Calculated properties

- CoSi (P2<sub>1</sub>3), unsupported (100) film with a thickness of 3.07 nm, made, 56 atomic layers, both faces Co/Si-terminated and cut 1.32 Å above the next Co/Si layer, 300 K, current along the less conductive in-plane <100> axis: RPBE on rescaled r²SCAN geometries (remark: not checked against measurements; functionals differ widely on its moments; very sensitive to the Fermi level) Sharvin conductance per width G<sub>Sh</sub>/W at a Fermi-level offset of -0.2 eV 10.9 G₀/nm, Sharvin conductance per width G<sub>Sh</sub>/W at a Fermi-level offset of -0.1 eV 7.55 G₀/nm, Sharvin conductance per width G<sub>Sh</sub>/W at a Fermi-level offset of +0.1 eV 5.44 G₀/nm, Sharvin conductance per width G<sub>Sh</sub>/W at a Fermi-level offset of +0.2 eV 6.06 G₀/nm
- MoP (P-6m2), unsupported (0001) film with a thickness of 1.11 nm, made, 7 atomic layers, both faces Mo-terminated, with 5.5 Cl atoms/nm² adsorbed in an ordered layer on the top face, 300 K, current along [11-20]: r²SCAN (remark: not checked against measurements; the adsorbed atoms are so close that they probably repel and overlap) ballistic conductance per unit width 6.90 G₀/nm, ballistic conductance per unit cross-sectional area 0.481 ×10¹⁵ S/m², ballistic conductance per unit area relative to bulk 0.802, σ/σ<sub>bulk</sub> (same constant τ) 0.329, fraction of the adsorbate-free film's ballistic conductance along the same lattice direction 0.851